Simulation summary

Task: estimate the HSE06@PBE result for alpha-cristobalite SiO2 in P4_12_12, no. 92 (-1% uniaxial strain along [001]).
Answer: computed band gap 7.33 eV
Experiment gives unstrained SiO2 (amorphous) a band gap of 9.3 eV (photoconductivity).

Task: estimate the rSCAN result for CaMgTi2O6 in Imm2, no. 44.
Answer: electron effective mass 0.96 m_e

Q: What does DFT (PBE) give for MnGaS2I in P2/m, no. 10?
A: The hole eff. mass (directional harmonic avg.) is 0.416 m_e and the maximum spin magnetic moment on a single atom is 4.353 Bohr magnetons.

Task: estimate the revTPSS result for Cd2InPO2 in I4/mmm, no. 139.
Answer: DOS within ~0.2 eV of EF 0.099 states/eV per atom